DFT results

Q: What does r2SCAN on r2SCAN+rVV10 geometries give for one H2 molecule in amorphous SiOCN with 11% H (modelled as Si40O40N18C10H14) (at one cell's lowest site, centred 2.95 Å from the nearest atom of the undisturbed glass, closest contact H to H 2.84 Å) (remark: not checked against measurements; the glass is a bond-switching model)?
A: The incorporation energy relative to the isolated gas species (negative if bound) is -0.05 eV.

Task: estimate the r2SCAN+rVV10 on rescaled r2SCAN geometries result for an O interstitial defect (O_i) in iridium monosilicide (Pnma, No. 62) (O at its most stable position, relative to O2 gas) (remark: not checked against measurements).
Answer: E_sol (no ZPE) 0.04 eV and energy of solution corrected for zero-point vibrations using r2SCAN frequencies 0.09 eV

Task: estimate the r²SCAN result for a Mg atom occupying a Sc lattice site (Mg_Sc) in scandium trialuminide (Pm-3m, No. 221) (chemical potentials bounded by the elemental phases or spontaneous vacancy formation, competing compounds not considered) (remark: not checked against measurements).
Answer: dissolution energy of Mg from bulk Mg (Al-rich) 0.34 eV and dissolution energy of Mg from bulk Mg (Sc-rich) 2.31 eV

Task: estimate the RPBE on r2SCAN geometries result for an Al atom occupying a C lattice site (Al_C) in molybdenum monocarbide (P-6m2, No. 187) (remark: not checked against measurements).
Answer: solution energy of Al relative to bulk Al and diamond 5.19 eV

Q: What does optB86b-vdW on r2SCAN geometries give for Al on N's site in Ta2N (P-31m) (the lowest of the inequivalent sites) (remark: not checked against measurements)?
A: The solution energy of Al relative to bulk Al and N2 is 7.29 eV.

Q: What does r2SCAN on r2SCAN+rVV10 geometries give for one CO molecule in SiBCN (amorphous, 8 at% H, model formula Si28B24N54C8H10) (site of lowest insertion energy in one supercell, nearest atom of the unperturbed glass 3.24 Å from its center, tightest contact C–H 2.68 Å) (remark: not checked against measurements; the glass is a bond-switching model; for the intact gas, which may also react with the glass)?
A: The incorporation energy relative to the isolated gas species (negative if bound) is -0.15 eV.

Q: What does r2SCAN+rVV10 on r2SCAN geometries give for an extra La atom in fluorosilicate glass (SiOF) with 7% F (charge 0, mean over cells' lowest sites) (remark: not checked against measurements; the glass is a bond-switching model)?
A: The solution energy with respect to elemental bulk La is 0.18 eV and the solution energy relative to a free La atom is -4.03 eV.

Task: estimate the PBEsol on r2SCAN geometries result for an excess Cu atom in non-crystalline GeO2 (charge -1, Fermi level at the gap centre, ⟨lowest-energy site⟩ averaged over the simulation cells) (remark: not checked against measurements; a learned potential made the glass).
Answer: solution energy with respect to elemental bulk Cu 2.62 eV and solution energy relative to a free Cu atom -1.45 eV

Q: What does r2SCAN on r2SCAN+rVV10 geometries give for one HF molecule in non-crystalline sp² BN (site of lowest insertion energy in one supercell, nearest atom of the unperturbed glass 2.47 Å from its center, tightest contact H–N 1.52 Å) (remark: not checked against measurements; the glass is a bond-switching model; for the intact gas, which may also react with the glass)?
A: The incorporation energy relative to the isolated gas species (negative if bound) is -0.46 eV.

Q: What does r2SCAN+rVV10 give for one He atom in amorphous Al2O3 (at one cell's lowest site, centred 2.5 Å from the nearest atom of the undisturbed glass, closest contact He to O 2.53 Å) (remark: not checked against measurements; a learned potential made the glass)?
A: The incorporation energy relative to the isolated gas species (negative if bound) is 0.14 eV and the vibrational zero-point contribution to the solution energy E_sol is 0.05 eV.

Q: What does optB86b-vdW on r2SCAN geometries give for a Cu atom occupying a C lattice site (Cu_C) in zirconium(IV) carbide (Fm-3m, No. 225) (chemical potentials bounded by the elemental phases or spontaneous vacancy formation, competing compounds not considered) (remark: not checked against measurements)?
A: The dissolution energy of Cu from bulk Cu (Zr-rich) is 1.71 eV and the dissolution energy of Cu from bulk Cu (C-rich) is 2.89 eV.

Task: estimate the r2SCAN+rVV10 on rescaled r2SCAN geometries result for a Cl interstitial defect (Cl_i) in palladium (Fm-3m, No. 225) (most favorable position, Cl 6-fold coordinated by Pd, with respect to Cl in gaseous Cl2) (remark: not checked against measurements; run without spin, though r2SCAN would give the crystal moments).
Answer: E_sol (no ZPE) 3.03 eV and energy of solution corrected for zero-point vibrations using r2SCAN frequencies 3.07 eV

Q: What does DD-PBE0 on r2SCAN geometries give for interstitial Al in a bond-switching model of normal-density amorphous SiO2 (charge +1, Fermi level at the gap centre, ⟨lowest-energy site⟩ averaged over the simulation cells) (remark: not checked against measurements; the glass is a bond-switching model)?
A: The solution energy relative to a free Al atom is -2.85 eV.

Task: estimate the r²SCAN result for one Sr interstitial in carbon-doped oxide (SiCOH) with one in four bridges being CH2 (charge +1, Fermi level at the gap centre, ⟨lowest-energy site⟩ averaged over the simulation cells) (remark: not checked against measurements; the glass is a bond-switching model).
Answer: solution energy with respect to elemental bulk Sr -0.20 eV and solution energy relative to a free Sr atom -2.03 eV

Task: estimate the PBEsol on rescaled r2SCAN geometries result for a N interstitial defect (N_i) in iridium (Fm-3m, No. 225) (most favorable position, N 4-fold coordinated by Ir, with respect to N in gaseous N2) (remark: the same calculation in r2SCAN missed its lab check on heats of solution).
Answer: E_sol (no ZPE) 2.85 eV and energy of solution corrected for zero-point vibrations using r2SCAN frequencies 2.91 eV

Q: What does optB86b-vdW on r2SCAN geometries give for a Cu atom occupying a Ta lattice site (Cu_Ta) in tantalum disilicide (P6_222, No. 180) (remark: not checked against measurements)?
A: The E_sol(Cu), μ_Cu = E_bulk(Cu), μ_Ta = E_bulk(Ta) is 3.06 eV.

Q: What does r2SCAN+rVV10 on r2SCAN geometries give for an extra Sr atom in amorphous Si3N4 (charge 0, mean over cells' lowest sites) (remark: not checked against measurements; a learned potential made the glass; the guest binds to a flaw of the glass in some cells)?
A: The solution energy with respect to elemental bulk Sr is -2.08 eV and the solution energy relative to a free Sr atom is -4.06 eV.

Q: What does r2SCAN+rVV10 give for one Xe atom in amorphous SiOC (9 at.% C, no H, modeled as Si42C10O64) (site of lowest insertion energy in one supercell, nearest atom of the unperturbed glass 3.55 Å from its center, tightest contact Xe–O 3.56 Å) (remark: not checked against measurements; the glass is a bond-switching model)?
A: The incorporation energy relative to the isolated gas species (negative if bound) is -0.42 eV and the vibrational zero-point contribution to the solution energy E_sol is 0.00 eV.

Task: estimate the r2SCAN+rVV10 on rescaled r2SCAN geometries result for interstitial H in Ni2Al3 (P-3m1) (most stable site, H next to 1 Ni and 1 Al, H taken from H2 gas) (remark: not checked against measurements).
Answer: E_sol (no ZPE) 0.33 eV and energy of solution corrected for zero-point vibrations using r2SCAN frequencies 0.40 eV

Task: estimate the DD-PBE0 on r2SCAN geometries result for an extra Ru atom in silicon-rich hydrogenated amorphous silicon nitride (SiN:H) with 13% H (charge +2, Fermi level at mid-gap, mean over cells' lowest sites) (remark: not checked against measurements; the glass is a bond-switching model).
Answer: solution energy relative to a free Ru atom -2.95 eV

Task: estimate the PBEsol on r2SCAN geometries result for one excess Ru atom in hydrogenated a-Si with 10% H (charge 0 e, most stable site in each amorphous cell, cell-averaged) (remark: not checked against measurements; a learned potential made the glass; the glass settled further in some cells).
Answer: solution energy with respect to elemental bulk Ru -0.80 eV and solution energy relative to a free Ru atom -8.57 eV

Task: estimate the RPBE on rescaled r2SCAN geometries result for N bound to the Al vacancy in AlIr (Pm-3m, No. 221) (N coordination: 3 Al + 2 Ir, incl. E_f of the Al vacancy, μ_N from N2(g), μ_Al from elemental Al) (remark: not checked against measurements; the real crystal is probably full of vacancies, unlike this ideal one).
Answer: E_sol (no ZPE) 4.51 eV and energy of solution corrected for zero-point vibrations using r2SCAN frequencies 4.56 eV

Task: estimate the PBEsol on r2SCAN geometries result for an excess Au atom in non-crystalline TaC (relaxation started from the biggest holes in the network, averaged over sites) (remark: not checked against measurements; a learned potential made the glass; the glass settled further at some sites).
Answer: solution energy with respect to elemental bulk Au 0.26 eV

Q: What does DD-PBE0 on r2SCAN geometries give for an extra Co atom in hydrogenated amorphous silicon carbonitride (SiCN:H) with 39% H (charge +2, Fermi level at mid-gap, mean over cells' lowest sites) (remark: not checked against measurements; the glass is a bond-switching model; the glass settled further in some cells; this method may prefer other sites)?
A: The solution energy relative to a free Co atom is -0.18 eV.

Task: estimate the r2SCAN+rVV10 on rescaled r2SCAN geometries result for O bound to the Al vacancy in trinickel aluminide (Pm-3m, No. 221) (O coordination: 4 Ni + 1 Al, vacancy E_f included, O ref.: H2O with H2 evolved, Al ref.: pure element) (remark: not checked against measurements; run without spin, though r2SCAN would give the crystal moments).
Answer: E_sol (no ZPE) 4.81 eV and energy of solution corrected for zero-point vibrations using r2SCAN frequencies 4.59 eV

Q: What does PBEsol on r2SCAN geometries give for an extra Ca atom in OSG (SiCOH) with a CH3:Si ratio of 1:3 (charge +2, Fermi level at the gap centre, ⟨lowest-energy site⟩ averaged over the simulation cells) (remark: not checked against measurements; the glass is a bond-switching model)?
A: The solution energy with respect to elemental bulk Ca is -1.23 eV and the solution energy relative to a free Ca atom is -3.34 eV.

Q: What does PBEsol on r2SCAN geometries give for one Zn interstitial in carbon-doped oxide (SiCOH) with one in four bridges being CH2 (charge +2, Fermi level at the gap centre, ⟨lowest-energy site⟩ averaged over the simulation cells) (remark: not checked against measurements; the glass is a bond-switching model)?
A: The solution energy with respect to elemental bulk Zn is 4.06 eV and the solution energy relative to a free Zn atom is 2.48 eV.

Q: What does PBEsol on r2SCAN geometries give for an interstitial Al atom in borosilicate glass with a B:Si ratio of 4:15 (charge +2, Fermi level at the gap centre, ⟨lowest-energy site⟩ averaged over the simulation cells) (remark: not checked against measurements; the glass is a bond-switching model)?
A: The solution energy with respect to elemental bulk Al is 3.43 eV and the solution energy relative to a free Al atom is -0.38 eV.

Q: What does r2SCAN+rVV10 on r2SCAN geometries give for an excess Mo atom in non-crystalline HfSiO4 (charge +3, Fermi level at the gap centre, ⟨lowest-energy site⟩ averaged over the simulation cells) (remark: not checked against measurements; a learned potential made the glass)?
A: The solution energy with respect to elemental bulk Mo is 1.95 eV and the solution energy relative to a free Mo atom is -4.04 eV.

Q: What does r2SCAN+rVV10 give for one Xe atom in a-SiN:H with 20 at.% H (Si44N62H26 model) (site of lowest insertion energy in one supercell, nearest atom of the unperturbed glass 3.12 Å from its center, tightest contact Xe–H 3.12 Å) (remark: not checked against measurements; the glass is a bond-switching model)?
A: The incorporation energy relative to the isolated gas species (negative if bound) is -0.50 eV and the vibrational zero-point contribution to the solution energy E_sol is 0.01 eV.

Task: estimate the RPBE on r2SCAN geometries result for Ag on Ti's site in Ti2AlC (P63/mmc) (remark: not checked against measurements).
Answer: E_sol(Ag), μ_Ag = E_bulk(Ag), μ_Ti = E_bulk(Ti) 3.54 eV

Task: estimate the PBEsol on rescaled r2SCAN geometries result for C bound to the Al vacancy in cobalt monoaluminide (Pm-3m, No. 221) (4 Co and 1 Al around C, counting the energy to form the vacancy, diamond as the C source, removed Al placed in a pure Al reservoir) (remark: not checked against measurements; run without spin, though r2SCAN would give the crystal moments).
Answer: E_sol (no ZPE) 4.19 eV